DFT results

[DD-PBE0 on HSE06 geometries] wurtzite AlN (space group P63mc), Zr on Al's site, charge 0, spin 1/2, about Cs symmetry, nucleus: Al with 4 N at 1.87 to 1.92 Å, 3.01 Å from the atom with the most spin (remark: the isotropic part lacks core polarization): isotropic ²⁷Al hyperfine coupling a = 28.2 MHz, axial ²⁷Al hyperfine coupling b (A∥ = a + 2b) = 0.47 MHz